Q: What does DFT (r2SCAN) give for SiGe (space group F-43m) doped with 7.3×10²⁰ cm⁻³ S occupying 3.12% of the Si sublattice (ordered alloy, periodic array of neutral dopants, at the undoped r2SCAN lattice, a competing form, site symmetry 3m) (remark: not checked against measurements)?
A: The relative energy ΔE with respect to the lowest-energy configuration of site symmetry -43m is 0.19 eV, the average S nearest-neighbor distance is 2.582 Å, the minimum nearest-neighbour distance of S is 2.383 Å, the length of the longest bond between sulfur and its nearest neighbours is 3.177 Å and the magnitude of the S off-centring from the lattice site is 1.00 Å.